DFT results

Within PBEsol, with faces that a learned potential relaxed and DFT didn't, Ru2VGe (Fm-3m) is found to have an E_f (5 nm NP, from slabs relaxed by MLIP, not DFT) of -0.113 eV/atom.
Within r2SCANh, BeV2O6 (P-1) is found to have a calculated minimum direct band gap of 4.14 eV, a crystallographic density D_x of 2.55 g/cm³ and a decomposition energy ΔE_d (compound minus competing phases) of 20 meV atom⁻¹.
magnesium metastannate (MgSnO3) (P-31c) was studied in r2SCAN, where its optical dielectric constant calculated with r2SCAN equals 3.51.
Within r2SCAN+rVV10, Zr5ZnSb2 (Cmcm) is found to have an elastic shear modulus of 54 GPa and a modulus of elasticity in tension of 141 GPa.
Sn2Sr3O7 (Cmcm) was studied in HSE06, where its magnetic moment equals 0.00 Bohr magnetons per atom.
Within r2SCAN+rVV10, rock-salt yttrium arsenide is found to have a calculated band gap E_g of 0.00 eV.
Ti2PTe2 (P-3c1) was studied in r2SCAN+rVV10, where its interlayer slip barrier per unit area equals 0.32 meV/Å² and its interlayer slip barrier (harder-to-shear interface if there are two) equals 0.32 meV/Å².
Within r2SCAN+rVV10, against HSE06's band edges, interstitial H in α-GeSe (Pnma) is found to have a donor depth below E_c of 0.49 eV, an acceptor energy level E_A measured from the top of the valence band of 0.87 eV, a depth of the defect's deepest level from the nearer band edge of 0.49 eV and a formation energy of H_i⁺ at the VBM relative to H2 gas of 0.70 eV.
Within r2SCAN+rVV10, CdCu2GeSe2S2 (C2) is found to have a crystallographic density D_x of 5.26 g/cm³, a decomposition energy ΔE_d (compound minus competing phases) of 11 meV atom⁻¹ and a cohesive energy per atom of 3.61 eV/atom.
As4S29 (P1) was studied in HSE06, where its calculated band gap E_g equals 3.34 eV.
AlCdSbTe (R3m) was studied in HSE06+D3, where its formation energy per atom equals -0.10 eV/atom.
Within the study of doping limits (r2SCAN+rVV10, against HSE06's band edges), MgIn2Te4 (I-4) is found to have a VBM-referenced Fermi energy at the hole-doping limit of 0.80 eV, an n-type doping limit below the conduction band minimum of 0.44 eV and a lower of the n-type and p-type doping limits of 0.44 eV.
NaTi12B6N6S6 (P-62m) was studied in r2SCAN, where its atomic volume equals 12.5 Å^3/atom.
Within LDA, Mg3BeAl4Si4C9 (Cmcm) is found to have a bulk modulus K of 172 GPa.
SmLa2O3I3 (Cmme) was studied in r2SCAN, where its elastic shear modulus equals 17 GPa and its modulus of elasticity in tension equals 42 GPa.
ordered IrTe1.5Se1.5 (Pmn21) (spin-unpolarized) was studied in r2SCAN+rVV10, where its calculated band gap E_g equals 0.26 eV.